First-principles data

interstitial H2 molecule in a-InGaZnO of composition In:Ga:Zn = 2:1:1, averaged over sites adjacent to voids, E_F at the CBM, relative to H2 gas by HSE06 (remark: a learned potential made the glass; not checked against measurements) => E_f(intact H2, q = 0) 0.25 eV
Mo(CH3C(CH2)(CH3)N)((CH3)3CN)Cl2 adsorbed on Mo(110) by r²SCAN+rVV10//rev-vdW-DF2 (remark: the same calculation in rev-vdW-DF2 missed its lab check) => formation energy w.r.t. Mo(s) + CH4(g) + NH3(g) + HCl(g) + H2(g) 0.01 eV
interstitial C defect in the near-interface region of a SiO2/4H-SiC(11-20) stack, 0.9 Å into the amorphous SiO2 from interface 1, bonded to 1 C + 1 O at charge +2, bonded to 1 O at charge -2, Fermi level at the VBM of 4H-SiC, against graphite by HSE06 (remark: one site in one model; includes a wider rearrangement of the stack; the defect moves or rebonds away from this site; not checked against measurements) => E^f (q = 0) 1.13 eV
CH2CC adsorbed on the Co (0001) facet by optB88-vdW//rev-vdW-DF2 (remark: the same calculation in rev-vdW-DF2 missed its lab check) => ΔE_f [CH4(g)/H2(g) reference] 3.67 eV